| formula | case | method | remark | formation energy of the energetically most favourable site, charge +1 [eV] | formation energy at the energetically preferred site for net charge -1, taking only the hydride form for the -1 state [eV] |
|---|---|---|---|---|---|
| interstitial hydrogen in low-density amorphous InGaZnO4 (5.24 g/cm³) | mean over samples, Fermi level at the conduction band minimum, against ½H2 | HSE | a learned potential made the glass; not checked against measurements | -0.94 | 0.36 |